Computed values

Compound, Symmetry, Theory, Inelastic lifetime τ of 2 eV electrons in the G0W0 approximation [fs], Electron IMFP at 2 eV (G0W0) [nm], Electron IMFP at 5 eV (G0W0) [nm], hot-hole lifetime at 2 eV (G0W0) [fs], "Hole λ_inel (2 eV, G₀W₀) [nm]"
orthorhombic Ac4P3S, Cmmm, G0W0@r²SCAN, 4.7, 3.7, 1.1, 13.9, 3.4
hexagonal TiReSi, P-62m, G0W0@r²SCAN, 11.3, 2.0, 0.6, 8.7, 1.8